Calculated properties

* C₃≡Si• centre near the nitrided SiO₂/4H-SiC interfaces on the polar faces, 0.7 Å into the 4H-SiC from interface 1, the Si face, (0001), of 4H-SiC against nitrided SiO2, total charge 0, reaction: Si• + H2S → Si-SH + H: r²SCAN+rVV10 (remark: one path at one site in one model; the bonds that change differ from those named; a doubtful saddle; no saddle lies above both ends; not checked against measurements) activation barrier in the forward direction 0.17 eV
* ordered Hf₀.₅Zr₀.₅O₂ in Pc, No. 7, tungsten substituting for hafnium paired with silicon substituting for hafnium, polar orthorhombic phase, Hf and Zr in alternate (001) planes, charge +1, spin 1/2, about C1 symmetry, nucleus: Si with 4 O at 1.64 to 1.69 Å, part of the defect, 4.15 Å from the atom with the most spin: DD-PBE0 on HSE06 geometries Voronoi spin population of the atom 0.000 electrons